Simulation summary

TiGeC2 (space group P6_3mc, no. 186) (+1.6% (0001) biaxial strain, out-of-plane dimension fixed) was studied in DFT-PBEsol, where its computed minimum direct band gap equals 1.181 eV.
B1 AgBr was studied in PBE0, where its computed minimum direct band gap equals 4.161 eV. As measured, AgBr (phase not stated) has a smallest direct gap of 4.44 eV (4.2 K, exciton peak plus binding energy, optical absorption).
rutile GeO2 was studied in GW (G₀W₀@LDA), where its computed minimum direct band gap equals 3.665 eV. In experiments on GeO2 (P42/mnm), the band gap is 4.68 eV (rutile).
Within PBE0@PBE, Mg2C2O3Te3 (space group C2, no. 5) is found to have a computed minimum direct band gap of 2.644 eV.
In3GaP2As2 (space group P3m1, no. 156) was studied in PBE+D3(BJ) (remark: doubtful: the gap is so narrow that the bands may be crossed or inverted), where its computed minimum direct band gap equals 0.037 eV.
Ca4SbI5 (space group I4/mmm, no. 139) was studied in HSE06@PBE, where its computed minimum direct band gap equals 2.650 eV.
Within HSE06@PBE, PbAg2O2 (space group I4_1/amd, no. 141) is found to have a computed minimum direct band gap of 2.226 eV.
PbZnSe2 (space group P6_3mc, no. 186) was studied in DFT-HSE06, where its computed minimum direct band gap equals 1.780 eV.